Simulation summary

Task: estimate the WC result for Ge2 Ir1 Pd2 Pt1 Si2 (Pm) (remark: doubtful: it includes the strain energy of another functional's geometry).
Answer: mixing energy relative to PtPd₃Ge₂Si₂ and PtIr₃Ge₂Si₂ in the Pm structure -10.96 meV/atom